DFT results

compound  space group  functional  result
RbMoCl6  C2/c  HSE06  magnitude of the largest Mo magnetic moment within atomic spheres 0.70 Bohr magnetons
Cs2CaMnI6  P-3m1  HSE06  magnitude of the largest Mn magnetic moment within atomic spheres 4.63 Bohr magnetons